Simulation summary

Within GGA-PBEsol, a neutral Au-on-Rh antisite in Sc3RhAu2 (P4/mmm) (24-atom cell) is found to have a density of states within about 0.4 eV of the Fermi level of 0.743 states/eV per atom.
Ta2Sn3Se10 (P-1) was studied in r²SCAN+rVV10, where its density of states within about 0.4 eV of the Fermi level equals 0.229 states/eV per atom.
A neutral arsenic vacancy defect (next to 1 Al and 3 Ga) in AlGa2NAs2 (Cm, #8) (36-atom supercell) was studied in GGA-PBEsol, where its density of states within about 0.4 eV of the Fermi level equals 0.112 states/eV per atom.
Within N12-SX, an antimony atom occupying a gold lattice site in Au2Nb3 (I4/mmm, #139) (1-in-10 replacement) is found to have a density of states within about 0.4 eV of the Fermi level of 0.395 states/eV per atom.
Within GGA-PBEsol, kotulskite (PdTe) (P63/mmc, #194) (remark: doubtful) is found to have a density of states within about 0.4 eV of the Fermi level of 0.436 states/eV per atom.
A neutral selenium vacancy defect (site 1 of 3) in BiY6Se5 (C2/m, #12) (36-atom supercell) was studied in r²SCAN+SOC, where its density of states within about 0.4 eV of the Fermi level equals 0.472 states/eV per atom.
θ-TaN was studied in rev-vdW-DF2, where its density of states within about 0.4 eV of the Fermi level equals 0.053 states/eV per atom.
Al5CoTa (P4/mmm, #123) was studied in HSE, where its density of states within about 0.4 eV of the Fermi level equals 0.360 states/eV per atom.
Within r²SCAN, an iridium atom occupying a ruthenium lattice site in AlRu2Si (P4/mmm, #123) (1-in-16 replacement) is found to have a density of states within about 0.4 eV of the Fermi level of 0.336 states/eV per atom.
A cobalt atom occupying a nickel lattice site in NiFeZr4 (I422, #97) (1-in-4 replacement) was studied in GGA-PBEsol, where its density of states within about 0.4 eV of the Fermi level equals 1.180 states/eV per atom.
Within MS-B86bl, Sc substituting for Y in Mg6YTi (P4/mmm) (1 in 4) is found to have a density of states within about 0.4 eV of the Fermi level of 0.648 states/eV per atom, a spin polarisation near the Fermi level of 1.59 %, a net spin moment of the cell of 9.217 μB and a largest spin moment on one atom of 1.422 μB.
A neutral selenium vacancy defect (site 2 of 4) in VWS2Se2 (P1, #1) (24-atom supercell) was studied in rVV10, where its density of states within about 0.4 eV of the Fermi level equals 0.505 states/eV per atom.
Within rVV10, a neutral sulfur vacancy defect (next to 3 Mo) in VMo3S4Te4 (Imm2, #44) (24-atom supercell) is found to have a density of states within about 0.4 eV of the Fermi level of 0.545 states/eV per atom.
Within GGA-PBEsol, a neutral lanthanum vacancy defect in CoLaSrH6 (F-43m, #216) (36-atom supercell) is found to have a density of states within about 0.4 eV of the Fermi level of 0.303 states/eV per atom and a largest spin moment on one atom of 0.000 μB.
Within HSE, a vanadium atom occupying a titanium lattice site (site 1 of 3) in Ti5ZrC6 (P-3m1, #164) (V doping level: 20%) is found to have a density of states within about 0.4 eV of the Fermi level of 0.171 states/eV per atom.
An antimony atom occupying a titanium lattice site in γ-AlTi (P4/mmm, #123) (1-in-16 replacement) was studied in HSE, where its density of states within about 0.4 eV of the Fermi level equals 0.528 states/eV per atom.
Sc4Ni5Zn (P4/mmm) was studied in SG4, where its density of states within about 0.4 eV of the Fermi level equals 0.639 states/eV per atom.
Al4Ca5 (C2/m, #12) was studied in r²SCAN, where its density of states within about 0.4 eV of the Fermi level equals 0.668 states/eV per atom.
Pd9Zr2Y (P4/mmm, #123) was studied in LDA (VWN), where its density of states within about 0.4 eV of the Fermi level equals 0.162 states/eV per atom.
RuCu3Ag4Co4 (Cm, #8) was studied in HSE, where its density of states within about 0.4 eV of the Fermi level equals 0.301 states/eV per atom, its spin polarisation near the Fermi level equals -21.14 % and its largest spin moment on one atom equals 2.222 μB.
AgAuTiMg (F-43m, #216) was studied in HSE, where its density of states within about 0.4 eV of the Fermi level equals 0.465 states/eV per atom.
A neutral Sc vacancy (next to 8 In and 4 Sc) in Sc3In2Al (P4/mmm) (24-atom cell) was studied in HSE12, where its density of states within about 0.4 eV of the Fermi level equals 0.399 states/eV per atom.
Substitutional vanadium in Ge (1-in-54 replacement) was studied in GGA-PBEsol (remark: doubtful: the moment doesn't fit the electron count, so bands are partly filled on this k-mesh), where its density of states within about 0.4 eV of the Fermi level equals 0.146 states/eV per atom, its spin polarisation near the Fermi level equals 23.14 %, its net spin moment of the cell equals 1.856 μB and its largest spin moment on one atom equals 1.583 μB.
Neutral selenium on the sulfur site (site 2 of 7) in W3TaS7Se (Pm, #6) (24-atom supercell) was studied in r²SCAN+SOC, where its density of states within about 0.4 eV of the Fermi level equals 0.245 states/eV per atom.
Ga2Cu3Y (Cmmm, #65) was studied in GGA-PBEsol, where its density of states within about 0.4 eV of the Fermi level equals 0.370 states/eV per atom.
Within PBEsol+SOC, a neutral oxygen vacancy defect in IrLi6KO6 (R-3m, #166) (28-atom supercell) is found to have a density of states within about 0.4 eV of the Fermi level of 0.321 states/eV per atom, a net spin moment of the cell of 1.679 μB, a largest spin moment on one atom of 0.817 μB and a largest orbital moment on one atom, in size of 0.457 μB.
Neutral zinc on the silver site (next to 9 Ag and 3 Au) in ZnAg7Au3 (P3, #143) (33-atom supercell) was studied in HSEsol (remark: doubtful), where its density of states within about 0.4 eV of the Fermi level equals 0.217 states/eV per atom.
Within HSE, a neutral O vacancy in GdNi2O4 (I41/a) (28-atom cell) (remark: doubtful: the cells may be in different spin or electronic states, so their differences needn't come from the stated change) is found to have a density of states within about 0.4 eV of the Fermi level of 0.002 states/eV per atom.
Cu2Sb-type AlMnGe was studied in HSE, where its density of states within about 0.4 eV of the Fermi level equals 0.320 states/eV per atom, its spin polarisation near the Fermi level equals -32.55 % and its largest spin moment on one atom equals 3.329 μB. Experiment gives AlMnGe (P4/nmm) an ordered moment of 1.7 μB (Cu2Sb type, for Mn, M(I) site).
A neutral Li interstitial in Hf2TiV2Se10 (P-3m1) (45-atom cell) was studied in rVV10, where its density of states within about 0.4 eV of the Fermi level equals 0.514 states/eV per atom, its spin polarisation near the Fermi level equals 52.68 %, its net spin moment of the cell equals 6.707 μB and its largest spin moment on one atom equals 1.301 μB.
Within r²SCAN, IrCs2F6 (Fm-3m, #225) (remark: doubtful: the run may have ended in a false, metastable or unconverged electronic or spin state) is found to have a density of states within about 0.4 eV of the Fermi level of 0.491 states/eV per atom and a spin polarisation near the Fermi level of -90.05 %.
Within GGA-PBEsol, a neutral Al-on-Zr antisite in Zr2Co2Al (P4/mbm) (30-atom cell) is found to have a density of states within about 0.4 eV of the Fermi level of 0.964 states/eV per atom.